Compound & Theory & Shortest bond from adsorbate Al to surface Cu [Å] & Shortest bond from adsorbate Al to surface Al [Å] & Shortest bond from adsorbate C to surface Al [Å] & Longest Al-C bond length within the adsorbate [Å] & Longest C-C bond length within the adsorbate [Å] \\
\hline
Al(CH3)2Cp adsorbed on Al/Cu-terminated θ-CuAl2(101) & rev-vdW-DF2 & 2.52 & 2.95 & 2.19 & 2.34 & 1.46 \\